With PBEsol, we obtain for a neutral Nb vacancy in YNbB4 in Pmmm (24-atom cell, from the pure elements) a formation energy of 5.43 eV. Calculations on a neutral aluminum-on-vanadium antisite (Al_V) in D022 vanadium trialuminide in I4/mmm, No. 139 (36-site supercell) with PBE yield a mean outward relaxation of the nearest neighbours around the defect of 0.037 Å and a maximum displacement of a host atom from its unrelaxed position of 0.065 Å. Calculations on the (110) HfTiCrN3 surface in I4mm, No. 107 (thickness t = 8.6 Å) with PBEsol yield a magnetic moment of 0.44 μB/atom. Calculations on the (100) surface plane of TaAs (tantalum arsenide) in I41md, No. 109 (thickness t = 6.8 Å) with PBE yield a vacuum work function of 4.75 eV.